Computed values

formula, case, method, remark, thickness below which it is more stable than the monoclinic (P21/c) phase (at that phase's density) [nm]
free film of polar orthorhombic (Pmn21) HfO2, "bare, from bulk and surface energies alone", r2SCAN on r2SCAN+rVV10 geometries, the same calculation in r2SCAN+rVV10 missed its lab check; rough under about 2 nm, 0.92